{"formula": "LaCu2ScO2Se2", "sg": "#99", "xc": "HSE06", "calculated lowest direct bandgap [eV]": 2.05, "calculated band-gap energy (incl. SOC) [eV]": 1.79}
{"formula": "TlHBr", "sg": "Immm", "xc": "r2SCAN+rVV10", "average net Bader charge per Tl atom [e]": 0.67, "average net Bader charge per H atom [e]": -0.01, "average net Bader charge per Br atom [e]": -0.66}
{"formula": "MnSc3O7", "sg": "#4", "xc": "r2SCAN+U", "volume dependence of the magnetic moment, ∂ln m/∂ln V": 0.41, "bulk modulus [GPa]": 183}
{"formula": "ScRhZn", "sg": "#63", "xc": "r2SCAN", "V/N [Å3/atom]": 17}
{"formula": "MgO", "sg": "#186", "experiment": "MgO (Fm-3m): band gap 7.7 eV (direct, optical)", "xc": "r2SCAN", "r²SCAN bandgap excluding SOC [eV]": 4.31}
{"formula": "ErCu2Ge2", "sg": "#139", "xc": "r2SCAN", "imaginary part of the dielectric constant due to interband transitions at 3 eV": 13, "imaginary part of the dielectric constant due to interband transitions at 5 eV": 10}
{"formula": "PdP2O6", "sg": "#53", "xc": "r2SCAN", "EFG V_zz (P) [×10²¹ V/m²]": -6.12, "P-site field-gradient asymmetry parameter": 0.84}
{"formula": "SrCa2MgNi", "sg": "#123", "xc": "r2SCAN", "lightness (L*)": 80, "colour parameter a*": 2, "CIELAB b*": 2, "chroma C*": 2}
{"formula": "TlPtF6", "sg": "#148", "xc": "r2SCAN shifted to the HSE06 gap", "ordinary index n_o at 589 nm (E ⊥ c)": 1.91, "real part of the refractive index for E ∥ c at 589 nm": 2.00}
{"formula": "Cs3Np3SnS8", "sg": "#166", "xc": "r2SCAN+rVV10", "average QTAIM atomic volume of Cs [Å^3]": 37.2, "average QTAIM atomic volume of Np [Å^3]": 20.8, "average QTAIM atomic volume of Sn [Å^3]": 18.2, "average QTAIM atomic volume of S [Å^3]": 32.2}
{"formula": "Mn2B3", "sg": "#63", "xc": "r2SCAN", "average QTAIM atomic volume of Mn [Å^3]": 8.8, "average QTAIM atomic volume of B [Å^3]": 7.8}
{"formula": "Cu3Si", "sg": "I4/mmm", "xc": "r2SCAN", "worst-axis resistivity scaling figure of merit ρ_0 × λ [×10⁻¹⁶ Ω m²]": 10.6}